m-HfO2, Ca substitutional on Hf next to a Mg substitutional on Hf by r2SCAN (remark: the host may rearrange around Ca_Hf–Mg_Hf(0)) -> metastable transition level above valence band (0/-1) 0.47 eV
monoclinic ZrO2 (space group P21/c), Cl on O's site next to a vacancy of O by r2SCAN (remark: Cl_O–v_O(+5) may not be converged) -> metastable transition level above valence band (+5/+4) -0.51 eV
hexagonal La2O3 (space group P-3m1), Sr substitutional on La next to a vacant La site by r2SCAN (remark: the host may rearrange around Sr_La–v_La(-2)) -> metastable transition level above valence band (-1/-2) 0.58 eV, metastable transition level above valence band (-2/-3) 1.23 eV
ordered Hf0.5Zr0.5O2 (space group Pc), Mg substitutional on Hf next to a Si substitutional on Hf, long-range-ordered alloy by HSE06 (remark: the host may rearrange around Mg_Hf–Si_Hf(0)) -> metastable transition level above valence band (0/-1) 1.94 eV, metastable transition level below conduction band (0/-1) 3.64 eV
beta-Ga2O3, Ca substitutional on Ga next to a vacant Ga site by r2SCAN (remark: Ca_Ga–v_Ga(0) can rearrange into a lower defect; Ca_Ga–v_Ga can rearrange into a lower defect) -> metastable transition level above valence band (+1/0) -0.88 eV
corundum (Al2O3), F substitutional on O by PBE0 -> metastable transition level above valence band (+1/0) 8.44 eV, metastable transition level above valence band (0/-1) 7.37 eV
wurtzite GaN (space group P63mc), Si substitutional on Ga next to a vacant N site by r2SCAN -> metastable transition level above valence band (+3/+2) -0.38 eV
α-quartz SiO2, As substitutional on Si next to F in an interstitial position by HSE06 (remark: the host may rearrange around As_Si–F_i(-2)) -> metastable transition level above valence band (-1/-2) 5.41 eV, metastable transition level below conduction band (-1/-2) 2.38 eV
α-quartz GeO2, vacant O site by r2SCAN -> metastable transition level above valence band (+2/+1) 2.24 eV, metastable transition level above valence band (+1/0) 1.00 eV